trigonal C₆Si₅Sn [P31m, #157], neutral V_C defect (site 3 of 3), 36-site supercell by B3LYP (remark: doubtful) → calculated largest gap near EF 1.580 eV, net spin magnetization integrated over the cell 0.500 μ_B, largest single-site spin moment (m_max) 0.039 μ_B
In4TeSeS2 [Cm] by PBE+D3(BJ) (remark: without LO-TO splitting) → highest phonon wavenumber at q = 0 (without LO–TO splitting) 279 cm⁻¹